Computed values

Dy2Ni2Al(101) surface (space group Immm), top layer Al, then Dy and, on the other side, top layer Dy, then 2 Ni by DFT (r2SCAN) => mean surface energy 1.65 J/m², mean tensile surface stress averaged over directions 1.3 N/m
Zr3NiPt2ZnAl2(010) surface (space group Amm2), top layer Pt, then Zr and, on the other side, top layer Al, then ZrNiZn by DFT (r2SCAN) => mean surface energy 2.04 J/m², mean tensile surface stress averaged over directions 0.6 N/m
Fe7Co(011) surface (space group Immm), top layer Fe, then Co and, on the other side, top layer Fe, then Fe, Fe, Fe, Fe, Fe and Co by DFT (r2SCAN) => mean surface energy 2.63 J/m², mean tensile surface stress averaged over directions 2.0 N/m
MnFe3(10-11) surface (space group P63/mmc), top layer a half layer of Fe, then 2 Fe and, on the other side, top layer a half layer of Fe, then MnFe by DFT (r2SCAN) => mean surface energy 2.23 J/m², mean tensile surface stress averaged over directions 0.7 N/m
Ca11InSb9 (space group Iba2), (011) surface, ending in Ca over Ca, Sb, CaInSb2, 2 Ca, Sb, Sb, Ca, Ca and Sb and, on the other side, ending in Sb over 3 Ca, Sb, Sb and CaSb by r2SCAN+rVV10 => mean surface energy 0.84 J/m², mean tensile surface stress averaged over directions 0.6 N/m
Au5Sn(11-20) surface (space group R32), top layer 3 Au, then Au2Sn and, on the other side, top layer Au2Sn, then 3 Au by DFT (r2SCAN) => mean surface energy 0.63 J/m², mean tensile surface stress averaged over directions 2.3 N/m
MoRu7(10-11) surface (space group P-6m2), top layer 2 Ru, then 2 Ru and MoRu and, on the other side, top layer 2 Ru, then MoRu by DFT (r2SCAN) => mean surface energy 3.28 J/m², mean tensile surface stress averaged over directions 3.7 N/m
V12CrSi3 (space group Pmmm), (010) surface, ending in 2 V over V4CrSi and, on the other side, ending in V4Si2 over 2 V by DFT (r2SCAN) => mean surface energy 2.58 J/m², mean tensile surface stress averaged over directions 1.9 N/m
ordered Mn2Ga0.5Al0.5C(10-10) surface (space group P-6m2), top layer Ga (out of Mn2Ga), then 2 Mn (out of Mn2Al) and 2 C and, on the other side, top layer Al (out of Mn2Al), then 2 Mn (out of Mn2Ga) and 2 C by DFT (r2SCAN) => mean surface energy 1.58 J/m², mean tensile surface stress averaged over directions 1.3 N/m
Y5Ir3(110) surface (space group P4/ncc), top layer a half layer of Y, then Ir and, on the other side, top layer a half layer of Y, then Y2Ir2 by DFT (r2SCAN) => mean surface energy 1.36 J/m², mean tensile surface stress averaged over directions 0.6 N/m
Zr2VMo3 (space group R-3m), (0001) surface, ending in Zr over V and, on the other side, ending in 3 Mo over Zr by DFT (r2SCAN) => mean surface energy 2.80 J/m², mean tensile surface stress averaged over directions 2.1 N/m
Fe3Co4Ge2(0001) surface (space group P-3m1), top layer a half layer of Ge, then Co and Fe by DFT (r2SCAN) => mean surface energy 2.27 J/m², mean tensile surface stress averaged over directions 2.0 N/m
V4GeC2As (space group P-6m2), (10-11) surface, ending in V over C and, on the other side, ending in As over V and C by DFT (r2SCAN) => mean surface energy 1.94 J/m², mean tensile surface stress averaged over directions 3.1 N/m
Nd2Pt2O7(331) surface (space group Fd-3m), top layer O, then O and Nd3PtO4 and, on the other side, top layer 2 O, then O by DFT (r2SCAN) => mean surface energy 1.52 J/m², mean tensile surface stress averaged over directions 1.2 N/m
Pt2Sn3 (space group P63/mmc), (10-11) surface, ending in 2 Sn over Pt and, on the other side, ending in Sn over Sn by DFT (r2SCAN) => mean surface energy 0.99 J/m², mean tensile surface stress averaged over directions 0.5 N/m
ordered CuIn0.5Ga0.5Te2(110) surface (space group I-4), top layer Te, then CuGa and, on the other side, top layer CuInTe2, then Te by r2SCAN+rVV10 => mean surface energy 0.48 J/m², mean tensile surface stress averaged over directions 0.3 N/m
TiV15O24 (space group P1), (011) surface, ending in 4 O over 4 V, 4 O, 4 V, 4 O, 4 O and TiV3 and, on the other side, ending in 4 O over 4 V, 4 O and TiV3 by DFT (r2SCAN) => mean surface energy 1.41 J/m², mean tensile surface stress averaged over directions 0.6 N/m
Cr3SnN (space group P-4m2), (110) surface, ending in 2 Cr over CrSnN and, on the other side, ending in CrSnN over 2 Cr by DFT (r2SCAN) => mean surface energy 1.49 J/m², mean tensile surface stress averaged over directions 1.2 N/m
ZnBe3Te4(110) surface (space group P-43m), top layer Be2Te2, then ZnBeTe2 and, on the other side, top layer ZnBeTe2, then Be2Te2 by DFT (r2SCAN) => mean surface energy 0.39 J/m², empty surface states below conduction bottom 0.21 eV, mean tensile surface stress averaged over directions 0.3 N/m
ordered W0.5Mo0.5Se2(0001) surface (space group P-6m2), top layer Se, then Mo and, on the other side, top layer Se, then W by r2SCAN+rVV10 => mean surface energy 0.20 J/m², cleavage energy 24.7 meV/Å², mean tensile surface stress averaged over directions 0.0 N/m
Mo3MnGa2C2(10-11) surface (space group P3m1), top layer Ga, then Mo and C and, on the other side, top layer Mo, then C by DFT (r2SCAN) => mean surface energy 1.84 J/m², mean tensile surface stress averaged over directions 2.1 N/m
CrPd5As(001) surface (space group P4/mmm), top layer As, then 2 Pd and, on the other side, top layer 2 Pd, then CrPd by DFT (r2SCAN) => mean surface energy 1.35 J/m², mean tensile surface stress averaged over directions 1.6 N/m
MnSn3(001) surface (space group Cmce), top layer a half layer of Sn, then 4 Sn and, on the other side, top layer a half layer of Sn, then 2 Mn by DFT (r2SCAN) => mean surface energy 0.69 J/m², mean tensile surface stress averaged over directions -0.1 N/m
Sr5AgGa2(101) surface (space group I4/mcm), top layer Sr, then Ag and, on the other side, top layer Ga, then Sr and Sr by DFT (r2SCAN) => mean surface energy 0.58 J/m², mean tensile surface stress averaged over directions 0.1 N/m